DFT results

According to r2SCAN+rVV10, AuF (gold monofluoride) [#62] (at T = 600 K) has a median speed (heat carriers along the best direction) of 1.8 km/s and a median lifetime (heat carriers along the best direction) of 4.8 ps.